PBEsol run on hexagonal HfPo(11-20) slab (No. 194), 7.4 Å thick film finished: γ_surf = 0.77 J/m²
r2SCAN run on orthorhombic ScPdGa (No. 62) finished: V/N = 17.2 Å³/atom
r2SCAN run on CoFe (P4mm) finished: N(E) within ~0.4 eV of E_F = 0.461 states/eV per atom, spin polarization P close to the Fermi level = -44.23 %, max. atomic spin moment m_s = 2.968 Bohr magnetons; vs experiment: Fe0.5Co0.5 (alloy): ordered moment = 2.9 μB (for Fe, neutron diffraction)
rev-vdW-DF2 run on monoclinic Sn3S4Se2 (No. 12), two-dimensional structure, layer number N = 1 finished: ionisation energy = 6.34 eV
PET-OMat-S (machine-learned potential) run on LaNi4Si2 (I4/mcm) finished: ΔH_f = -0.59 eV atom⁻¹
r2SCAN run on orthorhombic In3Sn5 (No. 47), neutral Va_In center (next to 4 In and 8 Sn), supercell size: 32 atoms finished: N(E) within ~0.4 eV of E_F = 0.493 states/eV per atom
HSE06 run on RhMnSe4 (P2/m), sheet, 2 layers (remark: doubtful: this k-mesh is coarse for a metal) finished: work function = 5.85 eV
r2SCAN run on auricupride (AuCu3), W_Cu center, 1-in-24 replacement finished: length of lattice vector a = 3.752 Å, mean distance between the dopant and its 12 nearest neighbours = 2.668 Å, relative change in volume per atom = 1.194 %
r2SCAN+D3(BJ) run on orthorhombic WMoS3Se (No. 44), neutral Va_Mo center (site 2 of 2), supercell size: 24 atoms finished: mean radial displacement of the defect's first coordination shell (positive outward) = 0.016 Å, largest atomic shift in the host crystal = 0.055 Å
r2SCAN+D3(BJ) run on Y8Bi3SbTe4 (R-3m), Br substituting for Te (site 1 of 2), 1 in 8 finished: N(E) within ~0.4 eV of E_F = 0.428 states/eV per atom
r2SCAN+rVV10 run on HfSn3S2Se6 (P2/m), Te substituting for S, 1 in 4 finished: theoretical HOMO-LUMO energy gap ΔE_HL = 0.000 eV
PBEsol run on Y7Co2Te2 (Imm2), P substituting for Te (8-fold site), 1 in 6 finished: substitutional energy = 0.10 eV
HISS run on trigonal Fe2Co3Pd3(11-20) slab (No. 156), 5.3 Å thick film finished: N(E) within ~0.2 eV of E_F = 0.178 states/eV per atom, spin polarization P close to the Fermi level = 39.01 %, max. atomic spin moment m_s = 3.453 Bohr magnetons
r2SCAN run on cubic UV2 (No. 227), neutral Va_V center, supercell size: 24 atoms (remark: doubtful: the average over energy may be far from the value at the Fermi level itself, and can even change the other way) finished: N(E) within ~0.4 eV of E_F = 1.715 states/eV per atom
HSE06 run on CaRuBN (P4/nmm), C substituting for N, 1 in 8 finished: N(E) within ~0.4 eV of E_F = 0.396 states/eV per atom
HSE06 run on hexagonal Ta3V2CN4 (No. 187) finished: N(E) within ~0.4 eV of E_F = 0.289 states/eV per atom